First-principles data

GGA-PBE run on CsCl-type LaHg(110) slab, film thickness 5.5 Å finished: near-Fermi-level density of states (DOS, window half-width ≈ 0.2 eV) = 1.581 states/eV per atom